With r²SCAN+rVV10, we obtain for a free-standing (111) slab of polar orthorhombic (Pca21) ZrO2 with 6 cation layers (polarization along c, 1 OH⁻ added on the face P points toward and 1 H⁺ on the face it points away from, 1 Sr replacing Zr with 1 O vacancy per 46 Å² cell, dopants in the first cation layer of the face P points toward) (remark: this method missed its lab check; includes a lasting rearrangement of the host; the doped film is only metastable with the dopants in the middle) an E_seg (vs. film center, < 0 favorable) of -2.880 eV per Sr.